First-principles data

Crystal; Space group; System; Functional; Remark; Result
monoclinic CuLaCaTe3; P21/m, No. 11; -; GGA-PBEsol; -; mean electron effective mass 0.40 m_e
rhombohedral AuPd3Mg4; R-3m, No. 166; neutral missing Mg atom (14-fold site), cell size N_atoms = 32; r2SCAN+SOC; -; density of states within about 0.4 eV of the Fermi level 0.336 states/eV per atom
rhombohedral SnZrNi2O6; R3, No. 146; neutral missing Sn atom, cell size N_atoms = 40; r2SCAN+rVV10; not the ground state; "calculated widest gap near the Fermi level 0.520 eV; calculated gap between filled and empty levels 0.000 eV"
cubic Ir4YSr; F-43m, No. 216; neutral Ir-on-Y antisite defect, 24-atom host supercell, chemical potentials taken from the elemental phases; PET-OMat-S (machine-learned potential); -; formation energy 4.70 eV
rhombohedral CrV3Zr2; R-3m, No. 166; Na at the Zr position, 1 out of 8; vdW-DF2; -; density of states within about 0.4 eV of the Fermi level 1.433 states/eV per atom
monoclinic Cd3PbS4; Pm, No. 6; As at the S position (next to 3 Cd), 1 out of 16; r2SCAN+rVV10; -; "calculated widest gap near the Fermi level 0.749 eV; calculated gap between filled and empty levels 0.453 eV"
tetragonal NiCo2Fe(110) slab; P4mm, No. 99; slab thickness = 5.2 Å; HSE; doubtful: it includes the strain energy of another functional's geometry; surface energy 1.77 J/m2
tetragonal ordered In0.8Al0.2Sb(100) slab; I-4m2, No. 119; slab thickness = 4.6 Å; HISS; -; electron affinity 3.59 eV